{"compound": "F atom transfer from adsorbed MoF6 to the Si-terminated Mo5Si3(110) surface, leaving MoF5*", "method": "optB88-vdW//rev-vdW-DF2", "remark": "this method puts whole depositions too far uphill", "reaction energy at infinite separation of the adsorbed species [eV]": -1.34}
{"compound": "ZrO2 (amorphous)", "system": "reaction Zr-O + H2S → Zr-SH + H-O of one molecule with one Zr-O bond, attack on Zr bonded to 7 O, cleaving one typical 2.18 Å bond to O that links 3 Zr, at 102° and 103° to that bond", "method": "rev-vdW-DF2 on r²SCAN+rVV10 geometries", "remark": "the same calculation in r2SCAN+rVV10 missed its lab check on reaction energies; a learned potential made the glass; other bonds change too; the search is unsure in glasses with a metal; the attacked bond doesn't fully break", "ΔE_rxn (vs. free molecule + empty glass, negative = favourable) [eV]": 1.69}